DFT results

## TaReSi(10-10) (#189), 11.8 Å thick film
r2SCAN meta-GGA results
work function: 4.64 eV

## Y4SbBi3 (P2/c), Se substituting for Bi (site 3 of 3), 1 in 12
r2SCAN meta-GGA results
remark: doubtful
density of states within about 0.4 eV of the Fermi level: 0.168 states/eV per atom

## InGeI₃ (#63)
GGA-PBEsol results
volume: 34.4 Å³/atom

## InAl3B2P6 (P3m1), Pb substituting for Al (site 1 of 3), 1 in 9
r2SCAN meta-GGA results
lattice constant a: 3.712 Å
lattice constant c: 18.79 Å
mean distance from the doped site to its 4 nearest neighbours: 2.603 Å
change in volume per atom: 2.322 %

## RuCo₂Al₃(1 1 0) (#123), 8.2 Å thick film
HSE12 results
remark: doubtful: the cells may be in different spin or electronic states, so their differences needn't come from the stated change
work function: 4.67 eV

## Hf₄Zr₂MnZn₅ (#8)
r2SCAN meta-GGA results
mean distance from Zr to its 14 nearest neighbours: 3.027 Å
mean distance from Hf to its 14 nearest neighbours: 3.022 Å

## BaMnFeAs₂ (#119), Cu atom occupying a Mn lattice site (Cu_{Mn}), 1 in every 5 substituted
r2SCAN meta-GGA results
substitution energy: 0.30 eV

## GeSb₂Se₄ (#160), 2D sheet, 1L nanosheet
rev-vdW-DF2 results
formation energy: -0.20 eV/atom

## HfSb₂ (#129)
BLYP results
remark: doubtful
density of states within about 0.4 eV of the Fermi level: 0.355 states/eV per atom

## lithium niobite (LiNbO₂), Sc atom occupying a Nb lattice site (Sc_{Nb}), 1 in every 8 substituted
mBEEF results
remark: doubtful: the moment doesn't fit the electron count, so bands are partly filled on this k-mesh
net spin moment of the cell: 1.004 μB
largest spin moment on one atom: 0.179 μB

## Ca₂Ag₃Ga₄Al (#115), neutral vacant Ag site (Va_{Ag}) (5-fold site), calculated in a cell of 30 atoms
DFT-LDA results
density of states within about 0.4 eV of the Fermi level: 0.448 states/eV per atom

## perovskite YScO₃
SevenNet-l3i5+D3(BJ) (machine-learned potential) results
bulk modulus: 165 GPa

## V5Mo7 (C2/m), (100) surface, 12.9 Å film
GGA-PBEsol results
remark: doubtful
density of states within about 0.2 eV of the Fermi level: 0.773 states/eV per atom

## ZrRuAl(1 0 0) (#63), 4.1 Å thick film
GGA-PBEsol results
density of states within about 0.2 eV of the Fermi level: 0.937 states/eV per atom

## Hg₂Zn₂OF₆ (#227), neutral vacant Zn site (Va_{Zn}), 44-atom supercell, referenced to the pure elements
GGA-PBEsol results
formation energy: 6.79 eV

## Ba₃BiO (#166), Sb atom occupying a Bi lattice site (Sb_{Bi}), 1 in every 7 substituted
HSE06 hybrid DFT results
substitution energy: -0.24 eV

## BaRuIrAs₂, film with its surfaces parallel to the (100) planes, slab thickness of about 8 Å
HSE06 hybrid DFT results
density of states within about 0.2 eV of the Fermi level: 0.369 states/eV per atom

## C15 ZrMo2 (Fd-3m), neutral Zr-on-Mo antisite, 24-atom cell
WC results
density of states within about 0.4 eV of the Fermi level: 0.713 states/eV per atom

## Hf₂S₃Te, As atom occupying a Te lattice site (As_{Te}) in a sheet, 1 in every 6 substituted
GAM results
remark: doubtful
work function: 5.42 eV

## LaPdAg2In4 (R-3m)
TM results
density of states within about 0.4 eV of the Fermi level: 0.422 states/eV per atom

## ZrV₂Te₆, 2D sheet
r2SCAN meta-GGA results
density of states within about 0.4 eV of the Fermi level: 0.519 states/eV per atom
spin polarisation near the Fermi level: 52.12 %
largest spin moment on one atom: 1.803 μB

## Mg₃Hf₂(11-20) (#166), 7.9 Å thick film
DFT-LDA results
computed band gap: 0.00 eV

## MgIrP (#62)
r2SCAN meta-GGA results
lattice constant a: 6.386 Å
lattice constant b: 3.887 Å
lattice constant c: 7.157 Å

## ScCoC₂ (#129)
r2SCAN meta-GGA results
volume: 10.0 Å³/atom